Simulation summary

r²SCAN+D3(BJ) run on Au₂Ga₂SeS₃ in Cm finished: mean electron mass = 0.79 electron masses
AM05 run on MgPb₂S₃ in Immm finished: mean electron mass = 0.25 electron masses
r2SCAN meta-GGA run on BaSn₃Te₄ in Pm-3m finished: mean electron mass = 0.14 electron masses
r²SCAN+D3(BJ) run on BeCd3O4 in I-42m finished: mean electron mass = 0.17 electron masses
HSE06 hybrid DFT run on TlHSe in Pm finished: mean electron mass = 0.35 electron masses
LMBJ run on Ca₂PdH₄ in I4/mmm finished: mean electron mass = 0.31 electron masses
GGA-PBEsol run on ZnSiN₂ in R-3m finished: mean electron mass = 0.43 electron masses
optPBE-vdW run on SrPb2SnTe4 in P2/m (remark: doubtful) finished: mean electron mass = 0.14 electron masses